{"formula": "Sc2Ni3Ge", "sg": "R-3m", "xc": "r2SCAN", "CIELAB lightness L*": 77, "CIELAB a*": -1, "b* (CIELAB color)": 7, "CIELAB chroma": 7}
{"formula": "ZrFe5", "sg": "#191", "xc": "r2SCAN", "CIELAB lightness L*": 80, "CIELAB a*": 2, "b* (CIELAB color)": 4, "CIELAB chroma": 5}
{"formula": "Sr2Rh4InGe3", "sg": "#115", "xc": "r2SCAN", "CIELAB lightness L*": 79, "CIELAB a*": 0.00, "b* (CIELAB color)": 5, "CIELAB chroma": 5}
{"formula": "Co2HfGa", "sg": "#123", "xc": "r2SCAN", "CIELAB lightness L*": 74, "CIELAB a*": 0.00, "b* (CIELAB color)": -3, "CIELAB chroma": 3}
{"formula": "Zr5Ru4Au", "sg": "#123", "xc": "r2SCAN", "CIELAB lightness L*": 76, "CIELAB a*": 1, "b* (CIELAB color)": 4, "CIELAB chroma": 4}
{"formula": "Ce2N2H", "sg": "#164", "xc": "r2SCAN", "CIELAB lightness L*": 64, "CIELAB a*": 0.00, "b* (CIELAB color)": -2, "CIELAB chroma": 2}
{"formula": "Mg2CrTiN4", "sg": "#10", "xc": "r2SCAN", "CIELAB lightness L*": 61, "CIELAB a*": -2, "b* (CIELAB color)": -8, "CIELAB chroma": 8}
{"formula": "Rh4IrPt4", "sg": "#139", "xc": "r2SCAN", "CIELAB lightness L*": 91, "CIELAB a*": 0.00, "b* (CIELAB color)": 3, "CIELAB chroma": 3}
{"formula": "Fe4NiPt4", "sg": "I4/mmm", "xc": "r2SCAN", "CIELAB lightness L*": 82, "CIELAB a*": -1, "b* (CIELAB color)": 0.00, "CIELAB chroma": 1}
{"formula": "CaMgZn17", "sg": "#160", "xc": "r2SCAN", "CIELAB lightness L*": 89, "CIELAB a*": -1, "b* (CIELAB color)": -1, "CIELAB chroma": 2}
{"formula": "Y2MgNi4Sn3", "sg": "P-4m2", "xc": "r2SCAN", "CIELAB lightness L*": 73, "CIELAB a*": 8, "b* (CIELAB color)": 9, "CIELAB chroma": 12}
{"formula": "Sr2Rh2Al3", "sg": "#12", "xc": "r2SCAN", "CIELAB lightness L*": 75, "CIELAB a*": -2, "b* (CIELAB color)": 3, "CIELAB chroma": 4}
{"formula": "Pd4Au3", "sg": "#12", "xc": "r2SCAN", "CIELAB lightness L*": 82, "CIELAB a*": 1, "b* (CIELAB color)": 5, "CIELAB chroma": 5}
{"formula": "Zr5Ga", "sg": "#123", "xc": "r2SCAN", "CIELAB lightness L*": 79, "CIELAB a*": 0.00, "b* (CIELAB color)": 5, "CIELAB chroma": 5}
{"formula": "HfTaGa6", "sg": "#123", "xc": "r2SCAN", "CIELAB lightness L*": 79, "CIELAB a*": -1, "b* (CIELAB color)": -6, "CIELAB chroma": 6}
{"formula": "ScZr2Pd", "sg": "I4/mmm", "xc": "r2SCAN", "CIELAB lightness L*": 81, "CIELAB a*": 1, "b* (CIELAB color)": 5, "CIELAB chroma": 6}